Computed values

ωB97X-D3(BJ) run on gas-phase proton-transfer reaction SiHClI2 + HCl → SiCl2I2 + H2 finished: activation entropy at 298 K and 1 bar (from separated reactants, singlet path) = -147.2 J/(mol K), zero-point contribution to the activation enthalpy (from separated reactants, singlet path) = 0.1 kJ/mol
r2SCAN+rVV10 on rev-vdW-DF2 geometries run on bare Ti(0001), ordered monolayer of the carboxylic acid C11H5F17O2 (R-COOH → RCOO* + ½ H2, R = 1H,1H,2H,2H-perfluorodecyl), 2.69 molecules per nm², 1 per cell (remark: not checked against measurements; r2SCAN+rVV10's magnetism here may be an artefact; a carboxylate has bent over, and binds through its carbon too; without spin, though the layer may be magnetic) finished: reaction energy per molecule (from the uncoated surface and the gas, negative if favourable) = -6.30 eV
r2SCAN run on a-InGaZnO (In:Ga:Zn = 1:2:1), O atom (bonded to 1 In, 1 Ga and 2 Zn; 2.83 Å from the defect) at an O vacancy holding two H (charge 0; as two H on metals; the missing O was bonded to 1 In, 1 Ga and 1 Zn; nearest metals Zn at 1.8 Å, Ga at 2.1 Å, In at 2.6 Å, Ga at 3.1 Å and Ga at 3.2 Å) (remark: not checked against measurements; a learned potential made the glass; with the core hole its sign may differ) finished: initial-state O 1s binding-energy shift (relative to its element's mean in the defect-free film) = 0.17 eV, initial-state O 1s binding-energy shift (relative to the same atom without the defect) = 0.04 eV
DD-r2SCAN run on Si-I, Se substitutional paired with a Te substitutional, net spin 1 μB at charge +1 and 0 μB at charge 0 (remark: depends on the cell's size) finished: mass-weighted displacement ΔQ between the charge states (+1/0) = 0.69 amu^½ Å, largest displacement of an atom between the charge states (+1/0) = 0.05 Å
RPBE//rev-vdW-DF2 run on reaction Ru(hfac)2(CO)2* + O* → Ru(hfac)(CO)2* + CF3C(O)2CHC(CF3)O* on Ru(0001) precovered with 5.0 O per nm², 1.59 nm² cell, hfac: hexafluoroacetylacetonate (remark: only an estimate, as no saddle converged) finished: activation barrier from the separately adsorbed reactants = 1.70 eV
PBEsol run on pristine Rh(111) slab, band of the rock of CH3 bonded to C (mixed with the twist of CH2 bonded to C and Zn; the 3rd highest in wavenumber of 4 such; 3 modes per cell) at the reacting site after the step ZnEt2 → ZnEt* + Et*, 1.0 nm² cell (remark: not checked against measurements; the product may have lower forms) finished: infrared intensity (per cell, field normal to the surface) = 2.0 km/mol
G₀W₀@r2SCAN + r2SCAN relaxation energies run on orthorhombic MgZnO2 (magnesium zinc oxide) in Pmc21, Pt interstitial, an ordered alloy (remark: a lower state may be missing; spin-orbit coupling matters here, and is left out; less sure for a partly filled d or f shell; the host's gap may be too narrow; not converged with the cell's size; not checked against measurements) finished: transition level above valence band (+2/+1) = 1.90 eV, transition level above valence band (+1/0) = 2.37 eV
RPBE run on N diffusion along the Σ5 (001) twist grain boundary in bcc Mo (remark: the same calculation in r2SCAN missed its lab check) finished: activation energy including any defect formation (along [310]) = 1.57 eV, activation energy including any defect formation (along [-130]) = 1.57 eV, activation energy in the easiest direction minus the bulk's = 0.89 eV, activation energy in the easiest direction minus the bulk's, plus the segregation energy = -1.54 eV
RPBE on rescaled r2SCAN geometries run on hexagonal MoP (molybdenum phosphide) in P-6m2, Cl bound to the Mo vacancy (remark: not checked against measurements) finished: log10 of the vacancies per host atom needed to trap half of the Cl (100 °C) = -47.9, log10 of the vacancies per host atom needed to trap half of the Cl (400 °C) = -27.0, log10 of the vacancies per host atom needed to trap half of the Cl (800 °C) = -17.4
PBEsol run on β-Si3N4(0001) with 6.0 NH2 and 6.0 NH per nm², band of the wag of NH2 bonded to Hf and Si (mixed with the Si-N stretch of NH2 bonded to Hf and Si; the 4th highest in wavenumber of 4 such; one mode per cell) at the reacting site after the step N-H* + HfI4 → N-HfI3* + HI, 1.5 nm² cell (remark: such values missed their lab check in r2SCAN+rVV10; the product may have lower forms; less sure, as it couples to atoms that were held) finished: harmonic wavenumber = 748 cm-1
RPBE on r2SCAN geometries run on cubic TaC (tantalum carbide) in Fm-3m, vacancy-mediated migration of Fe, on Ta's site, paired with a vacancy of Ta (remark: not checked against measurements) finished: solute-vacancy binding energy (positive if they attract) = -0.09 eV
r2SCAN run on amorphous Ga-Zn-O with Ga:Zn = 1:1, Ga atom (neighbours O at 1.86, 1.88 and 1.92 Å; nearest metal Zn at 2.77 Å; 1.89 Å from the defect) with the most spin in its sphere at an O vacancy holding one H (charge 0; as H on metal; the missing O was bonded to 1 Ga and 2 Zn; nearest metals Zn at 1.6 Å, Ga at 1.9 Å, Zn at 1.9 Å, Ga at 3.3 Å and Ga at 3.4 Å) (remark: not checked against measurements; a learned potential made the glass; this method's Ga and In couplings were 30 to 70% too small in two measured radicals; the isotropic part lacks core polarization; this form is never the stable one in HSE06) finished: isotropic ⁶⁹Ga hyperfine coupling = 3102 MHz, principal ⁶⁹Ga hyperfine value (smallest in size) = 3033 MHz, principal ⁶⁹Ga hyperfine value (middle in size) = 3034 MHz, principal ⁶⁹Ga hyperfine value (largest in size) = 3240 MHz